Within r²SCAN, a dilute Cr solute in Ru3IrO8 (Immm) (remark: it replaces Ru; with a chemical potential of -1.38 eV for the replaced atom) is found to have a solution enthalpy referenced to the pure solute element of -4.31 eV. Within r²SCAN, dilute-limit P incorporation in cubic Co7NiSi16 (Fm-3m) (remark: it replaces Si; with a chemical potential of -0.25 eV for the replaced atom) is found to have a solution enthalpy referenced to the pure solute element of -0.22 eV. Within r²SCAN, dilute-limit As incorporation in tetragonal Mo5Ge3 (I4/mcm) (remark: it replaces Ge; with a chemical potential of -0.14 eV for the replaced atom) is found to have a solution enthalpy referenced to the pure solute element of 0.14 eV. Within r²SCAN, dilute-limit Cu incorporation in alpha-tantalum hemicarbide (remark: it replaces Ta; with a chemical potential of -0.64 eV for the replaced atom) is found to have a solution enthalpy referenced to the pure solute element of 2.76 eV. A dilute Ga solute in ZrGe2 (Cmcm) was studied in r²SCAN (remark: it replaces Ge; with a chemical potential of -0.13 eV for the replaced atom), where its solution enthalpy referenced to the pure solute element equals -0.40 eV. Within r²SCAN, dilute-limit Al incorporation in anti-ThCr2Si2-type Gd2BiO2 (remark: it replaces Gd; with a chemical potential of -2.88 eV for the replaced atom) is found to have a solution enthalpy referenced to the pure solute element of -0.34 eV. Within r²SCAN, dilute-limit P incorporation in aluminum (remark: it replaces Al) is found to have a solution enthalpy referenced to the pure solute element of 0.61 eV, a dissolution energy at saturation of 2.10 eV, a volume change of -2.0 Å³ per solute atom and a vacancy–solute binding energy at the most strongly binding neighbor site of 0.19 eV. Dilute-limit Nb incorporation in epsilon-Cu3Sn (Pmmn) was studied in r²SCAN (remark: it replaces Cu; with a chemical potential of 0.0 eV for the replaced atom), where its solution enthalpy referenced to the pure solute element equals 0.91 eV. Dilute-limit Al incorporation in tetragonal dinickel boride (I4/mcm) was studied in r²SCAN (remark: it replaces Ni; with a chemical potential of -0.31 eV for the replaced atom), where its solution enthalpy referenced to the pure solute element equals -0.96 eV. Dilute-limit Zr incorporation in tetragonal pentamolybdenum trisilicide was studied in r²SCAN (remark: it replaces Mo; with a chemical potential of -0.31 eV for the replaced atom), where its solution enthalpy referenced to the pure solute element equals -0.95 eV. A dilute C solute on Si's site in Ba4Si23 (Pm-3n) was studied in r²SCAN (remark: with a chemical potential of 0.0 eV for the replaced atom), where its solution enthalpy referenced to the pure solute element equals 0.90 eV. Within r²SCAN, dilute silicon-site boron (B_Si) in tetragonal NbSiAs (P4/nmm) (remark: with a chemical potential of -0.35 eV for the replaced atom) is found to have a solution enthalpy referenced to the pure solute element of 0.62 eV. Dilute-limit Cu incorporation in white tin (tin) was studied in r²SCAN (remark: it replaces Sn), where its solution enthalpy referenced to the pure solute element equals 0.70 eV, its volume change equals -16.0 Å³ per solute atom and its vacancy–solute binding energy at the most strongly binding neighbor site equals -0.09 eV. Within r²SCAN, dilute-limit Ga incorporation in tetragonal Nb3Si2 (P4/mbm) (remark: it replaces Si; with a chemical potential of -0.3 eV for the replaced atom) is found to have a solution enthalpy referenced to the pure solute element of 0.14 eV. Within r²SCAN, dilute-limit Rh incorporation in orthorhombic CoSn3 (Cmce) (remark: it replaces Co; with a chemical potential of 0.0 eV for the replaced atom) is found to have a solution enthalpy referenced to the pure solute element of -1.39 eV. Within r²SCAN, dilute-limit Sn incorporation in orthorhombic Er2Ni2Al (Immm) (remark: it replaces Al; with a chemical potential of -1.07 eV for the replaced atom) is found to have a solution enthalpy referenced to the pure solute element of -1.23 eV. Within r²SCAN+rVV10, dilute-limit Si incorporation in black phosphorus (Cmce) (remark: it replaces P) is found to have a solution enthalpy referenced to the pure solute element of 0.69 eV, a dissolution energy at saturation of 1.21 eV and a volume change of 0.2 Å³ per solute atom. A dilute O solute on N's site in Hf3AlN (Cmcm) was studied in r²SCAN (remark: with a chemical potential of -4.19 eV for the replaced atom), where its solution enthalpy referenced to the pure solute element equals -5.51 eV. Dilute-limit Ga incorporation in C54 titanium digermanide (Fddd) was studied in r²SCAN (remark: it replaces Ge; with a chemical potential of 0.0 eV for the replaced atom), where its solution enthalpy referenced to the pure solute element equals -0.03 eV. Within r²SCAN, dilute-limit Au incorporation in orthorhombic SrPtIn (Pnma) (remark: it replaces Pt; with a chemical potential of -1.48 eV for the replaced atom) is found to have a solution enthalpy referenced to the pure solute element of -1.06 eV. Within r²SCAN, dilute sulfur-site nitrogen (N_S) in lautite (CuAsS) (remark: with a chemical potential of -0.7 eV for the replaced atom) is found to have a solution enthalpy referenced to the pure solute element of 1.24 eV. Within r²SCAN, a dilute Hf solute in Sc5Ge4 (Pnma) (remark: it replaces Sc; with a chemical potential of -1.18 eV for the replaced atom) is found to have a solution enthalpy referenced to the pure solute element of -0.93 eV. Dilute-limit Ta incorporation in δ-AuSn was studied in r²SCAN (remark: it replaces Au; with a chemical potential of -0.21 eV for the replaced atom), where its solution enthalpy referenced to the pure solute element equals 1.17 eV. Dilute carbon-site oxygen (O_C) in monoclinic Ca4Ni3C5 (C2/m) was studied in r²SCAN (remark: with a chemical potential of -0.49 eV for the replaced atom), where its solution enthalpy referenced to the pure solute element equals -2.97 eV.